| Compound | Method | Frequency of the lowest Γ-point optical mode (negative values denote imaginary frequencies) [cm-1] |
|---|---|---|
| γ-gallium selenide | LDA | 57.81 |